Calculated properties

We ran mTASK on a Pt_{In} center in CuAu-ordered InCuS₂ (1 out of 8) (remark: doubtful: the moment doesn't fit the electron count, so bands are partly filled on this k-mesh) and found that its net spin moment of the cell is 1.899 μB and its largest spin moment on one atom is 0.736 μB. We ran DFT (r2SCAN) on a neutral Bi vacancy in LiSc2BiO6 in R3 (40-atom cell) and found that its net spin moment of the cell is 5 μB and its largest spin moment on one atom is 0.749 μB. When a Cr_{Nb} center in NbAs₂ in C2/m, monoclinic (16.7% Cr substitution) is calculated with DFT (r2SCAN) (remark: doubtful), the net spin moment of the cell is 1.018 μB. We ran BEEF-vdW on a neutral V_{Cd} center (site 2 of 2) in Zn₄Cd₂MgO₇ in Cm, monoclinic (42-atom supercell) and found that its net spin moment of the cell is 2 μB and its largest spin moment on one atom is 0.093 μB. We ran r2SCAN+D3(BJ)-ATM on a Ba_{Cs} center in ordered Cs₀.₅K₀.₅ClF in I4mm, tetragonal (1 out of 5) and found that its net spin moment of the cell is 1 μB and its largest spin moment on one atom is 0.456 μB. We ran WC on a neutral V_{Ca} center in ZrCaF₆ in Cmme, orthorhombic (32-atom supercell) and found that its net spin moment of the cell is 2 μB and its largest spin moment on one atom is 0.446 μB. We ran r2SCAN+D4 on a Bi_{Zn} center in ZnBF₅ in C2/c, monoclinic (1 out of 4) and found that its net spin moment of the cell is 1 μB and its largest spin moment on one atom is 0.222 μB. When a neutral O interstitial in LiSr4Fe3O12 in Im-3m (40-atom cell) is calculated with DFT-PBEsol (remark: doubtful), the net spin moment of the cell is 19.8 μB. When a Bi_{Ni} center in spinel Ni₂GeO₄ (1 out of 8) is calculated with r2SCAN+rVV10, the net spin moment of the cell is 13.01 μB and the largest spin moment on one atom is 1.657 μB. When a neutral V_{Sb} center (site 2 of 3) in B₆P₂AsSb₃ in P3m1, trigonal (48-atom supercell) is calculated with DFT (LDA), the net spin moment of the cell is 1 μB and the largest spin moment on one atom is 0.648 μB. We ran DFT (r2SCAN) on a Sr_{Ba} center in CoBaSO in P2₁/m, monoclinic (1 out of 8) and found that its net spin moment of the cell is 0.000 μB and its largest spin moment on one atom is 2.276 μB. When a neutral H interstitial in CuRhF6 in R-3 (32-atom cell) is calculated with WC, the net spin moment of the cell is 7 μB and the largest spin moment on one atom is 0.801 μB. We ran optPBE-vdW on a neutral V_{Sr} center (site 2 of 2) in ordered Ba₀.₂₅Sr₀.₇₅S in P4/mmm, tetragonal (32-atom supercell) (remark: doubtful: the moment doesn't fit the electron count, so bands are partly filled on this k-mesh) and found that its net spin moment of the cell is 1.499 μB and its largest spin moment on one atom is 0.134 μB. We ran DFT (r2SCAN) on a Co_{Be} center in B3 BeS (1 out of 27) and found that its net spin moment of the cell is 2.999 μB and its largest spin moment on one atom is 2.366 μB. We ran hybrid DFT (HSE06) on a Cl_{Te} center (site 3 of 3) in MgTe in R3m, rhombohedral (1 out of 12) (remark: doubtful) and found that its net spin moment of the cell is 0.500 μB and its largest spin moment on one atom is 0.017 μB. When Hg substituting for Li in ilmenite-type LiNbO3 in R-3 (1 in 8) is calculated with MVS, the net spin moment of the cell is 0.998 μB and the largest spin moment on one atom is 0.298 μB. We ran DFT-PBEsol on Fe substituting for Ni in NiF2 in Cmmm (1 in 8) (remark: doubtful: it relaxed to a cell whose proportions differ from the given one's by over 8%) and found that its net spin moment of the cell is 2.145 μB and its largest spin moment on one atom is 3.695 μB. When a neutral V_{Cs} center in CoPd₂Cs₂S₄ in Fmmm, orthorhombic (36-atom supercell) is calculated with r2SCAN+rVV10, the net spin moment of the cell is 5 μB and the largest spin moment on one atom is 1.418 μB. We ran DFT-PBEsol on Mg substituting for Ge in rutile GeO2 in P42/mnm (1 in 8) (remark: doubtful: the moment doesn't fit the electron count, so bands are partly filled on this k-mesh) and found that its net spin moment of the cell is 0.904 μB and its largest spin moment on one atom is 0.103 μB. When a neutral Rb interstitial in RbCl2 in I4/mmm (30-atom cell) is calculated with DFT (r2SCAN), the net spin moment of the cell is 1 μB. When a Na dopant on a Sc site (site 3 of 3) in monoclinic scandium sesquioxide (1 in 12) is calculated with AK13, the net spin moment of the cell is 2.001 μB and the largest spin moment on one atom is 0.636 μB. When Au substituting for Ge in a sheet of GeGaSbSe (1 in 9) is calculated with HSE12s (remark: doubtful), the net spin moment of the cell is 1 μB. We ran DFT-PBEsol on Nb substituting for Sn in rock-salt SnSe in Fm-3m (6.25% Nb) (remark: doubtful: the moment doesn't fit the electron count, so bands are partly filled on this k-mesh) and found that its net spin moment of the cell is 1.631 μB and its largest spin moment on one atom is 1.125 μB. When a Ta_{Zn} center in chalcopyrite SnZnAs₂ (10% Ta substitution) is calculated with HSE12s, the net spin moment of the cell is 1 μB and the largest spin moment on one atom is 0.587 μB.